{"compound": "Rb2InBiI6", "space_group": "R3", "system": "at 3 GPa", "method": "HSE06", "volume per atom [Å³ per atom]": 41}
{"compound": "In2ZnTi", "space_group": "P4/mmm, tetragonal", "method": "HSE06", "remark": "doubtful: differences from other cells or methods may come from unequal k-meshes, smearings or other settings", "bulk modulus B0 [GPa]": 93}
{"compound": "ZnPb6S2Se5", "space_group": "R3m, rhombohedral", "method": "HSE06", "calculated minimum direct band gap [eV]": 1.823, "hole conductivity effective mass (directional harmonic mean) [m0]": 0.766}
{"compound": "In4Al3P6As", "space_group": "Cm", "method": "r2SCAN", "calculated VBM–CBM gap [eV]": 1.9}
{"compound": "MoNa2Br6", "space_group": "R-3, rhombohedral", "system": "uniaxial strain ε = -3% along [11-20]", "method": "rVV10", "volume per atom [Å³ per atom]": 28}
{"compound": "BaSrLuAsO6", "space_group": "F-43m", "method": "PBEsol", "volume per atom [Å³ per atom]": 13}
{"compound": "ZrAuIn", "space_group": "F-43m", "method": "PBEsol", "remark": "without LO-TO splitting", "highest-frequency Γ mode without LO–TO splitting [1/cm]": 177}
{"compound": "Li2NaAuO", "space_group": "P4/mmm", "method": "PBEsol", "hole conductivity effective mass (directional harmonic mean) [m0]": 0.339, "G_VRH [GPa]": 26.31, "aggregate Young's modulus Y (VRH) [GPa]": 66.39, "c11 [GPa]": 77.83, "c12 [GPa]": 53.26}